formula; case; method; remark; defect-induced initial-state ΔE_B(Si 2p) for one atom at a distance of 3.1 Å from the defect center [eV]; defect-induced ΔE_B(C 1s) (initial state, averaged over 3 atoms 3.2 Å from the defect center, lower of 2 distinct values there) [eV]; initial-state contribution to the defect-induced C 1s binding-energy shift ΔE_B of an individual atom 3.2 Å from the defect center (algebraically higher of 2 distinct shifts at that distance) [eV]
SiO2/4H-SiC(1-100) stack; "C vacancy (charge 0; 3.7 Å into the 4H-SiC from the interface; nearest its centre are Si at 1.8 Å, Si at 1.9 Å and Si at 1.9 Å) in a stack"; PBEsol on HSE06 geometries; "atoms' shifts narrowly missed their lab check; one small model of the interface"; 0.00; -0.07; -0.01